First-principles data

| crystal | symmetry | method | energy of formation [eV/atom] |
|---|---|---|---|
| Al₆TeO₁₂ | No. 12 | HSE06 hybrid DFT | -2.67 |
| Cs2LiVO4 | Cmc21 | r2SCAN meta-GGA | -2.45 |
| BSO₄F | No. 143 | r2SCAN meta-GGA | -1.85 |
| LiNi2P2 | I4/mmm | DFT (PBEsol) | -0.67 |
| Tl₅VO₅ | No. 1 | r2SCAN+rVV10 | -1.39 |
| TaSi2P4 | R3m | r2SCAN+D4 | -0.38 |
| BiScTe₃ | No. 15 | r2SCAN+D4 | -0.82 |
| Fe₂Ge₃ | No. 116 | r2SCAN meta-GGA | 0.10 |
| Li3Y3Te2O12 | Ia-3d | HSE06 hybrid DFT | -2.43 |
| Y₂Au₆Cd | No. 139 | r2SCAN meta-GGA | -0.65 |
| Ba₄RuH₁₀ | No. 65 | r2SCAN meta-GGA | -0.60 |
| Cs₂PtSe₁₂ | No. 198 | r2SCAN+rVV10 | -0.38 |